Calculations on a neutral Zn atom on In's site in clean InAs(001)-β2(2×4) (2.96 nm² cell) with rev-vdW-DF2//r²SCAN+rVV10 (remark: r2SCAN+rVV10 missed its lab check; a carrier lies partly on the slab's underside; may include the trapping of the dopant's carrier) yield a layer-6-to-layer-2 fourfold-site segregation energy, negative if favourable of 0.31 eV, a layer-6-to-layer-2 threefold-site segregation energy, negative if favourable of 0.00 eV and an E<sub>seg</sub>, 6th → 4th layer (negative if favorable) of 0.06 eV.
Calculations on a neutral Si atom on As's site in clean GaAs(111)A-2×2 (1.66 nm² cell) with RPBE//r²SCAN+rVV10 (remark: r2SCAN+rVV10 missed its lab check; a carrier lies partly on the slab's underside) yield a layer-6-to-layer-2 fourfold-site segregation energy, negative if favourable of -0.01 eV, a layer-6-to-layer-2 threefold-site segregation energy, negative if favourable of 0.23 eV and an E<sub>seg</sub>, 6th → 4th layer (negative if favorable) of -0.04 eV.
With RPBE//r²SCAN+rVV10, we obtain for a neutral N atom on As's site in clean GaAs(111)A-(2×2) surface (1.66 nm² simulation cell) (remark: r2SCAN+rVV10 missed its lab check) a layer-6-to-layer-2 fourfold-site segregation energy, negative if favourable of 0.02 eV, a layer-6-to-layer-2 threefold-site segregation energy, negative if favourable of -0.16 eV and an E<sub>seg</sub>, 6th → 4th layer (negative if favorable) of 0.15 eV.